Q: What does HSE give for a Mg_Hf-N_O pair in baddeleyite-type hafnium dioxide (charge 0, spin 1/2, on the O site with 3 Hf at a mean 2.08 Å, about C1 symmetry, nucleus: O with 3 Hf at 2.03 to 2.12 Å, 2.63 Å from the atom with the most spin)?
A: The PAW-sphere p spin population of the atom is 0.030 electrons.